Computed values

[vdW-DF3-opt2] Zn4Ge4Te3Se (P3m1): enthalpy of formation = 0.01 eV per atom
[GGA-PBEsol] Al5HfRh2 (I4/mmm, no. 139): enthalpy of formation = -0.73 eV per atom
[OFR2] Mo2RhTi2 (I4/mmm, no. 139) (remark: doubtful: it includes the strain energy of another functional's geometry): enthalpy of formation = -0.48 eV per atom
[MACE-MPA-0 (machine-learned potential)] AlCdIn6Mg8 (I4/mmm, no. 139): enthalpy of formation = -0.07 eV per atom
[GGA-PBEsol] Zr3RhCu2Al3 (P-62m): enthalpy of formation = -0.60 eV per atom
[optPBE-vdW] Ga2PdPtZr2 (P-6m2, no. 187) (remark: doubtful: it includes the strain energy of another functional's geometry): enthalpy of formation = -0.80 eV per atom
[r2SCAN+D3(BJ)] ordered HfSe1.25Te0.75 (Pm, no. 6): enthalpy of formation = -1.33 eV per atom
[PET-OMAD-S (machine-learned potential)] BiGaSnTe (R3m, no. 160), 2D sheet, 1L (remark: doubtful: it includes the strain energy of another functional's geometry): enthalpy of formation = -0.05 eV per atom
[r²SCAN] AlNbO4 (P21212): enthalpy of formation = -3.07 eV per atom
[LDA] Hf2MoSi4Ti3 (Pm, no. 6) (remark: doubtful: it includes the strain energy of another functional's geometry): enthalpy of formation = -0.78 eV per atom
[WC] NiRh4 (R-3m, no. 166) (remark: doubtful: it includes the strain energy of another functional's geometry): enthalpy of formation = 0.04 eV per atom
[GGA-PBEsol] Ag5CuSb2Sn2 (Pm, no. 6): enthalpy of formation = 0.05 eV per atom